Simulation summary

HSE06 hybrid DFT gives the S_N substitutional at a three-Ga-backed N dangling-bond site near a Si3N4/polar-face GaN interface (1.0 Å into the GaN from its (000-1) nitrogen-face interface with Si3N4 (interface 2)) (remark: one site in one model; not checked against measurements) a passivation reaction energy (negative if exothermic) exchanging atoms with orthorhombic S8 and N2 molecules (Fermi level at mid-gap of GaN) of -1.32 eV.